- amorphous InGaZnO4 of low density (5.53 g/cm³), Ga atom (bonded to 4 O at 1.81 to 1.88 Å) (the higher in coupling of 2 such), defect-free, quenched sample 8: HSE06 on r2SCAN geometries (remark: such values missed their lab check; a learned potential made the glass) quadrupole coupling C_Q of ⁷¹Ga 19.6 MHz